DFT results

- a 5-layer stack of WS2 in AbA BcB CbC BcB AbA stacking, sites lettered from the bottom, anions in capitals: DFT-LDA (remark: not checked against measurements) vertical distance between the adjacent surface atomic planes of layers 1 and 2, counted from the bottom 2.941 Å, vertical distance between the adjacent surface atomic planes of layers 2 and 3, counted from the bottom 2.948 Å, vertical distance between the adjacent surface atomic planes of layers 3 and 4, counted from the bottom 2.948 Å, vertical distance between the adjacent surface atomic planes of layers 4 and 5, counted from the bottom 2.941 Å